- CaNb2O4(010) on a TiS2(0001) substrate: r2SCAN+rVV10 with HSE06 band edges valence-band edge of the film above that of the substrate 0.165 eV, conduction-band edge of the film above that of the substrate 1.64 eV
- BL MgCu3Cl2(OH)6: r2SCAN+rVV10 (remark: this method failed a lab check: normal stiffness) kn 145 GPa/nm
- C2/c Nb2O5(111) on P2/c LuTaO4(010): r2SCAN+rVV10 with HSE06 band edges valence-band edge of the film above that of the substrate 0.677 eV, conduction-band edge of the film above that of the substrate -0.924 eV
- Ti3Ge(101)/NdZn(110), coincidence cell 3: r2SCAN+rVV10 W_sep 2.43 J m-2, smallest cross-interface atomic separation 2.43 angstrom, contact potential 0.700 eV
- F-43m YNiSb(110) on R3c ZnSnO3(11-20), fit 2: r2SCAN+rVV10 W_sep 2.06 J m-2, smallest cross-interface atomic separation 1.93 angstrom, interface dipole Δ -1.91 eV
- Ba2ZrO4(001)/GaAs(110): r2SCAN+rVV10 W_sep 0.559 J m-2, smallest cross-interface atomic separation 1.85 angstrom, interface dipole Δ -2.51 eV
- BaZrO3(100) on a tetragonal GeO2(100) substrate, coincidence cell 2: r2SCAN+rVV10 with HSE06 band edges valence-band edge of the film above that of the substrate 2.65 eV, conduction-band edge of the film above that of the substrate 3.58 eV
- LaOCl/WS2 bilayer: r2SCAN+rVV10 with HSE06 band edges conduction-band edge of the top layer above that of the bottom layer 1.65 eV
- Ru2Si on ZnS(110): r2SCAN with HSE06 band edges (remark: this method failed a lab check: a barrier's change between two contacts on one III–V crystal; this method failed a lab check: a barrier's change between two nitrides or other such compounds on Si or Ge) barrier height ΦBn 1.47 eV, barrier height ΦBp 1.89 eV
- amorphous La0.7Zr0.3ON0.43 on top of 4H-SiC: r2SCAN with hybrid band edges (remark: a learned potential made the glass; this method failed a lab check: barrier for electrons) conduction-band offset ΔEc (insulator minus the semiconductor) 0.125 eV
- LuCoSn intermetallic (space group Pnma): r2SCAN maximum local moment m_max 1.50 Bohr magnetons, magnetization 0.00 T, unsigned degree of spin polarisation at EF 0.00 %, FM stabilisation energy against the most favourable competing order -62 meV per magnetic atom
- Ag2SO4(011) on a BAs(110) substrate: r2SCAN+rVV10 with HSE06 band edges valence-band edge of the film above that of the substrate -1.83 eV, conduction-band edge of the film above that of the substrate -0.426 eV